Calculated properties

One N2 molecule in vitreous Si₄O₅N₂ (most stable site in a single supercell, center 3.06 Å from the nearest unperturbed host atom, shortest guest–host distance d(N–O) = 2.93 Å, static) was studied in r2SCAN+rVV10 (remark: a learned potential made the glass), where its harmonic wavenumber of the guest with the glass held still (highest mode) equals 2500 cm-1, its harmonic wavenumber of the guest with the glass held still (2nd highest mode) equals 130 cm-1, its harmonic wavenumber of the guest with the glass held still (3rd highest mode) equals 110 cm-1, its harmonic wavenumber of the guest with the glass held still (4th highest mode) equals 100 cm-1, its harmonic wavenumber of the guest with the glass held still (5th highest mode) equals 80 cm-1 and its harmonic wavenumber of the guest with the glass held still (6th highest mode) equals 70 cm-1.
Within HSE06 + one-dimensional multiphonon theory, a rhodium substitutional on hafnium in m-HfO₂ (total magnetic moment 3 μB for q = +2 and 2 μB for q = +1) (remark: the same atoms are lower as another defect; the spin is unsure; the host also self-traps holes; such values missed their lab check badly, and real capture can be far faster) is found to have a direct multiphonon capture cross-section at 300 K (hole capture at charge +1) of 1.3e-20 cm², a direct multiphonon capture cross-section at 150 K (hole capture at charge +1) of 3e-22 cm², a direct multiphonon capture cross-section at 450 K (hole capture at charge +1) of 8e-20 cm², a direct multiphonon capture coefficient at 300 K (hole capture at charge +1) of 8.7e-14 cm³/s and an activation energy of the capture cross-section near 300 K (hole capture at charge +1) of 0.13 eV.
gaseous HfI(NMe2)2 (name: bis(dimethylamido)iodohafnium) was studied in ωB97M-V//ωB97X-D3(BJ), where its Hf 5d share of the extra electron's orbital in the relaxed anion equals 52 %, its Hf 6s share of the extra electron's orbital in the relaxed anion equals 38 %, its share of the extra electron's orbital in the relaxed anion that lies outside the free atoms' occupied shells equals 5 % and its root-mean-square radius of the extra electron's orbital in the relaxed anion equals 2.2 Å.
Al-substituted polar orthorhombic ZrO₂ with Al on 6.25% of cation sites and 1.56% of the O sites vacant to compensate it (ε = +1% (biaxial), (001) film, Zr₃₀Al₂O₆₃ SQS supercell, uniform P reversal, spacer and polar layers trading places) was studied in r2SCAN+rVV10 (remark: not checked against measurements), where its switching barrier equals 17.9 meV per formula unit, its energy of the reversed state relative to the start, with the dopants left in place equals 15.9 meV per formula unit and its spontaneous polarization (half the charge switched along c) equals 36.1 μC/cm².
Within DFT-r2SCAN, an O atom (bonded to 1 In, 1 Ga and 2 Zn; 3.30 Å from the defect) at an O vacancy (charge +2; the missing O was bonded to 1 In and 2 Zn; nearest metals In at 2.2 Å, Zn at 2.4 Å, Zn at 2.5 Å, Ga at 2.7 Å and Ga at 2.8 Å) in amorphous InGaZnO4 (remark: such values missed their lab check; a learned potential made the glass) is found to have a quadrupole coupling C_Q of ¹⁷O of -2.10 MHz and a field-gradient asymmetry η of 0.37.
Within scalar-relativistic r2SCAN, the isolated neutral Kr–I diatomic system (lowest-energy state found, separate α and β spatial orbitals) is found to have an expectation value of S² (1.3 Å apart) of 0.75, an expectation value of S² (1.4 Å apart) of 0.75, an expectation value of S² (1.5 Å apart) of 0.75, an expectation value of S² (1.6 Å apart) of 0.75, an expectation value of S² (1.8 Å apart) of 0.75 and an expectation value of S² (2 Å apart) of 0.75.
A boron substitutional on silicon next to a phosphorus substitutional on silicon in beta-Si₃N₄ (charge 0, C1 symmetry, local vibrational mode: the 5th highest of 6, in a phonon gap) was studied in DFT-r2SCAN (remark: may lie within the host's longitudinal optical band), where its share of the mode's kinetic energy (on an N 1.67 Å from the defect's P) equals 0.02 and its angle of the motion from the c axis (for the defect's B) equals 56 degrees.
Within LC-ωPBE-D3(BJ)/SMD//B3LYP-D4, the aqueous cleavage of the Sn-O bond of Sn(OH)3-OIn(OH)2(H2O) (a cluster model of an oxide of In, Ga, Zn or Sn, such as IGZO or ITO) by H2O2 (keeping its O-O bond) (explicit solvation by 3 further H2O, 1 mol dm⁻³ etchant, mechanism in which the metal first coordinates the new ligand) (remark: this method missed its lab check; the metal has fewer neighbors than in many solids, so may react far more easily than its film; the metal may hold too few waters; ωB97M-V's barriers on metals are below measured ones; forms with a further bridge, which can be much lower, were left out) is found to have a Gibbs energy barrier at 25 °C (largest rise from the reactants or any minimum reached first) of 45.7 kJ/mol and a log10 of the Eyring rate per bond in s⁻¹ (25 °C, 1 mol/L of etchant) of 4.8.
the isolated neutral Nb–In diatomic system (head-on approach along the lowest potential curve found, at the stated c.m. energy) was studied in scalar-relativistic CCSD(T) (remark: not checked against measurements), where its distance of closest approach (at 3000 eV) equals 0.4946 Å.
Within DFT-HSE06, Zn₅Rh₈B₄ (Cmmm) (relaxed using the r2SCAN functional, c the shortest axis and b the longest) is found to have a product ρλ of resistivity and mean free path (constant mean free path, along a) of 20.4 ×10⁻¹⁶ Ω m², a product ρλ of resistivity and mean free path (constant mean free path, along b) of 34.6 ×10⁻¹⁶ Ω m², a product ρλ of resistivity and mean free path (constant mean free path, along c) of 11.5 ×10⁻¹⁶ Ω m² and a product ρλ of resistivity and mean free path (constant mean free path, from the conductivity's mean over directions) of 18.2 ×10⁻¹⁶ Ω m².
The reaction MoOCl4 → MoOCl4* (with its Mo=O added across a bond of the surface's Si, which opens) on amorphous SiO₂ dried to 1.4 free OH per nm², with strained Si atoms exposed (A = 1.45 nm², P = 10 Pa) was studied in transition-state theory on rev-vdW-DF2//r2SCAN+rVV10 (remark: this method missed its lab check on sticking probabilities; one patch of a glass that a learned potential made; the product can fall back, so it assumes a further step that takes 1 s; the slab has a lower form; with estimated vibrations), where its log10 of the net rate per site in s⁻¹, ignoring competing reactions (150 °C) equals 1.2, its log10 of the net rate per site in s⁻¹, ignoring competing reactions (250 °C) equals -1.3, its log10 of the net rate per site in s⁻¹, ignoring competing reactions (350 °C) equals -3.3 and its log10 of the net rate per site in s⁻¹, ignoring competing reactions (450 °C) equals -4.7.
Within DFT-PBEsol, an isolated W adatom on Ta(110) with 25% In in the top layer (remark: not checked against measurements; the added element's arrangement is assumed) is found to have a barrier for exchange with a surface atom of 1.000 eV.